When a Ga atom (bonded to 4 O; 3.55 Å from the defect) at an O vacancy (charge +2; the missing O was bonded to 2 In and 1 Zn; nearest metals Zn at 2.0 Å, In at 2.1 Å, In at 2.3 Å, Zn at 2.7 Å and Zn at 3.1 Å) in amorphous InGaZnO4 (a-InGaZnO4) is calculated with LAK on r2SCAN geometries (remark: such values missed their lab check; a learned potential made the glass), the nuclear quadrupole coupling constant C_Q of ⁷¹Ga is 10.1 MHz.
When a Ga atom (bonded to 5 O; 2.70 Å from the defect) at interstitial H (charge -1; as a hydroxyl; nearest metals Ga at 2.5 Å, Ga at 2.5 Å, Ga at 2.6 Å, Ga at 2.7 Å and Ga at 2.7 Å) in amorphous Ga2O3 is calculated with HSE06 on r2SCAN geometries (remark: such values missed their lab check; a learned potential made the glass; metals trap two of the electrons, and in HSE06 such forms are almost never as stable as charge +1; includes a lasting rearrangement of the glass), the nuclear quadrupole coupling constant C_Q of ⁷¹Ga is 10.1 MHz.